{"compound": "single H trapped at an O vacancy in amorphous In–La–O with an In:La cation ratio of 5:1", "system": "q = -1, H–In = 1.83 Å, H–La = 2.55 Å, nearest O at 2.37 Å from H", "method": "r2SCAN", "remark": "a learned potential made the glass; this method's wavenumbers just missed their lab check", "highest harmonic wavenumber of H [cm-1]": 1495, "Bader charge of H [e]": -0.49}